Calculated properties

tetragonal KScTe4 (space group P4/nbm)
functional: MS1
E_form: -0.9 eV atom⁻¹

Mo3SnS7Te (space group P3m1)
functional: rVV10
E_form: -0.6 eV atom⁻¹

Bi3CuSiSe7 (space group P63)
functional: MACE-MPA-0 (machine-learned potential)
E_form: -0.3 eV atom⁻¹

NpOSe (space group P4/nmm)
functional: SOGGA
remark: doubtful: it includes the strain energy of another functional's geometry
E_form: -2.1 eV atom⁻¹

monoclinic Co4NiCu2 (space group C2/m)
functional: PET-OMat-S (machine-learned potential)
E_form: 0.1 eV atom⁻¹

monoclinic In2Ga5Sb7 (space group Cm)
functional: PBEsol
E_form: -0.1 eV atom⁻¹

triclinic Ag2CdGeTe3S (space group P1)
functional: PET-OMat-S (machine-learned potential)
E_form: -0.2 eV atom⁻¹

HfNbCoGe2 (space group C2/m)
functional: r2SCAN
E_form: -0.5 eV atom⁻¹

tetragonal Rb4KF5 (space group I4/m)
functional: LDA
remark: doubtful: it includes the strain energy of another functional's geometry
E_form: -2.8 eV atom⁻¹

trigonal Ba2In6Sn (space group P-3m1)
functional: SG4
remark: doubtful: it includes the strain energy of another functional's geometry
E_form: -0.4 eV atom⁻¹

orthorhombic Mn3Co5 (space group Pmm2)
functional: PBEsol
remark: doubtful
E_form: 0.0 eV atom⁻¹

InAl3Sb4 (space group R3m)
functional: HSE06
E_form: -0.3 eV atom⁻¹

PtPdTe3S (space group P3m1)
functional: HSE06+D3(BJ)
remark: doubtful: it includes the strain energy of another functional's geometry
E_form: -0.4 eV atom⁻¹

TiPt2Cu (space group I4/mmm)
functional: MACE-MPA-0 (machine-learned potential)
E_form: -0.8 eV atom⁻¹

Ta5Mo2 (space group I4/mmm)
functional: PBEsol
E_form: -0.1 eV atom⁻¹

HfV6Sn6 (space group P6/mmm)
functional: r2SCAN
E_form: -0.2 eV atom⁻¹